First-principles data

Crystal & System & Method & Remark & Result \\
\hline
amorphous In-Ga-Zn oxide (In:Ga:Zn = 3:1:2) & In atom (bonded to 6 O at 2.02 to 2.52 Å), defect-free, quenched sample 1 & HSE06 on r2SCAN geometries & such values missed their lab check, which had only other elements; a learned potential made the glass & nuclear quadrupole interaction constant C_Q(¹¹⁵In) -267 MHz \\
InGaZnO$_4$ in the amorphous state & In atom (with a share of the trapped electrons; neighbours O at 2.11, 2.12, 2.19 and 2.36 Å; nearest metal In at 3.07 Å; 1.75 Å from the defect) at an O vacancy (charge 0; the missing O was bonded to 3 In and 1 Ga; nearest metals In at 1.8 Å, In at 2.0 Å, In at 2.2 Å, Ga at 2.4 Å and Ga at 3.3 Å) & HSE06 on r2SCAN geometries & such values missed their lab check, which had only other elements; a learned potential made the glass & nuclear quadrupole interaction constant C_Q(¹¹⁵In) -153 MHz; EFG tensor asymmetry 0.26 \\
amorphous indium gallium oxide with an atomic In:Ga ratio of 1:1 & In atom (bonded to 6 O at 2.11 to 2.39 Å), quenched structure 4, no defects & HSE06 on r2SCAN geometries & such values missed their lab check, which had only other elements; a learned potential made the glass & nuclear quadrupole interaction constant C_Q(¹¹⁵In) 60 MHz \\
amorphous indium gallium oxide with an atomic In:Ga ratio of 1:2 & In atom (bonded to 5 O; 3.79 Å from the defect) at interstitial H (charge +1; as a hydroxyl; nearest metals Ga at 2.4 Å, In at 2.5 Å, Ga at 2.6 Å, In at 2.7 Å and Ga at 2.8 Å) & LAK on r2SCAN geometries & such values missed their lab check, which had only other elements; a learned potential made the glass & nuclear quadrupole interaction constant C_Q(¹¹⁵In) -273 MHz \\
In$_2$O$_3$ in the amorphous state & In atom (bonded to 6 O; 3.98 Å from the defect) at interstitial H (charge -1; as a hydroxyl; nearest metals In at 2.5 Å, In at 2.5 Å, In at 2.6 Å, In at 2.8 Å and In at 2.8 Å) & LAK on r2SCAN geometries & such values missed their lab check, which had only other elements; a learned potential made the glass; it may ionize in a larger cell; metals trap two of the electrons, and in HSE06 such forms are almost never as stable as charge +1; includes a lasting rearrangement of the glass & nuclear quadrupole interaction constant C_Q(¹¹⁵In) -217 MHz \\
amorphous In-Ga-Zn oxide (In:Ga:Zn = 5:1:6) & In atom (bonded to 5 O; to 4 O without the defect; 3.18 Å from the defect) at an O vacancy (charge +2; the missing O was bonded to 1 In and 3 Zn; nearest metals Zn at 1.8 Å, Zn at 2.4 Å, Zn at 2.5 Å, Zn at 2.9 Å and In at 3.2 Å) & HSE06 on r2SCAN geometries & such values missed their lab check, which had only other elements; a learned potential made the glass & nuclear quadrupole interaction constant C_Q(¹¹⁵In) -190 MHz \\
amorphous multicomponent oxide with In, Ga and Zn cations in a mole ratio of 4:1:1 & In atom (bonded to 5 O; to 6 O without the defect; 2.82 Å from the defect) at interstitial H (charge +1; as a hydroxyl; nearest metals In at 2.6 Å, Zn at 2.6 Å, In at 2.7 Å, In at 2.8 Å and Ga at 3.2 Å) & HSE06 on r2SCAN geometries & such values missed their lab check, which had only other elements; a learned potential made the glass & nuclear quadrupole interaction constant C_Q(¹¹⁵In) 233 MHz \\
amorphous multicomponent oxide with In, Ga and Zn cations in a mole ratio of 4:2:3 & In atom (bonded to 6 O at 2.11 to 2.37 Å), quenched structure 3, no defects & HSE06 on r2SCAN geometries & such values missed their lab check, which had only other elements; a learned potential made the glass & nuclear quadrupole interaction constant C_Q(¹¹⁵In) -172 MHz \\
amorphous In-Ga-Zn oxide (In:Ga:Zn = 3:2:1) & In atom (bonded to 5 O; 3.96 Å from the defect) at an O vacancy (charge 0; the missing O was bonded to 3 In and 1 Ga; nearest metals Ga at 1.4 Å, In at 1.8 Å, In at 2.3 Å, In at 2.9 Å and Ga at 3.7 Å) & r2SCAN meta-GGA & such values missed their lab check, which had only other elements; a learned potential made the glass; the structure isn't a minimum in HSE06 & nuclear quadrupole interaction constant C_Q(¹¹⁵In) 219 MHz; EFG tensor asymmetry 0.61 \\
amorphous indium zinc oxide with an atomic In:Zn ratio of 5:1 & In atom (bonded to 6 O at 2.03 to 2.30 Å), quenched structure 1, no defects & HSE06 on r2SCAN geometries & such values missed their lab check, which had only other elements; a learned potential made the glass & nuclear quadrupole interaction constant C_Q(¹¹⁵In) -276 MHz \\
amorphous In-Ga-Zn oxide (In:Ga:Zn = 1:1:2) & In atom (with a share of the trapped electrons; neighbours O at 2.16, 2.18, 2.19 and 2.38 Å; nearest metal In at 2.86 Å; 2.07 Å from the defect) at an O vacancy holding one H (charge -1; as H on metal; the missing O was bonded to 1 In, 1 Ga and 2 Zn; nearest metals In at 1.7 Å, In at 2.1 Å, Zn at 2.2 Å, Ga at 2.7 Å and Zn at 3.2 Å) & r2SCAN meta-GGA & such values missed their lab check, which had only other elements; a learned potential made the glass; metals trap two of the electrons, and in HSE06 such forms are almost never as stable as charge +1; includes a lasting rearrangement of the glass & nuclear quadrupole interaction constant C_Q(¹¹⁵In) -252 MHz; EFG tensor asymmetry 0.73 \\
amorphous multicomponent oxide with In, Ga and Zn cations in a mole ratio of 3:1:1 & In atom (bonded to 6 O; to 5 O without the defect; 3.78 Å from the defect) at an O vacancy (charge +2; the missing O was bonded to 2 In, 1 Ga and 1 Zn; nearest metals Zn at 2.1 Å, In at 2.4 Å, Ga at 2.5 Å, In at 2.7 Å and Zn at 3.3 Å) & r2SCAN meta-GGA & such values missed their lab check, which had only other elements; a learned potential made the glass; includes a lasting rearrangement of the glass & nuclear quadrupole interaction constant C_Q(¹¹⁵In) 100 MHz; EFG tensor asymmetry 0.10 \\